Simulation summary

Compound, Space group, Case, Theory, Result
BaPbVO4, #63, -, MACE-MPA-0 (machine-learned potential), cell volume per atom 15.2 Å^3/atom
GaAl4B3P8, #8, -, PET-MAD-S 1.6 (machine-learned potential), Voigt–Reuss–Hill shear modulus 67.90 GPa; VRH Young's modulus 165.5 GPa; Poisson's ratio (Hill) 0.218; empirically estimated Vickers hardness 10.25 GPa
PtCoGe, -, "(010)-oriented film, slab thickness of about 9 Å, indexed in the ordered cell, Co atoms nearest the surface replaced with Ni", PBEsol, mean nearest-neighbour distance 2.391 Å; height difference Δz between the highest and lowest atoms 7.429 Å; nearest-neighbour separation between a substitutional atom and the host film 2.344 Å
Ti2Pd3 (100), #63, 21.1 Å thick layer, HSE06, E_vac − EF 4.83 eV